DFT results

1. 4H-SiC, phosphorus-fluorine pair (P(Si)–F(i)), 4H polytype, charge +1, spin 1/2, on the quasi-cubic site of Si, about C1 symmetry, nucleus: Si with 4 C at 1.86 to 1.90 Å, 1.9 Å from the atom with the most spin: DD-PBE0 on HSE06 geometries (remark: this charge is never the stable one; the isotropic part lacks core polarization) isotropic ²⁹Si hyperfine parameter A_iso 10.7 MHz, anisotropic ²⁹Si hyperfine constant b (A∥ = a + 2b) 0.61 MHz